Simulation summary

PdSiS4 [P2/m] by rev-vdW-DF2 => density 3.953 g/cm³, ⟨d_NN⟩ 2.319 Å, a-axis length 5.527 Å, unit-cell parameter b 3.385 Å, unit-cell edge length c 5.902 Å, lattice parameter β (conventional cell) 91.68 °
CoTi4Se8 [C2/m] by AM05 => theoretical band gap 0.00 eV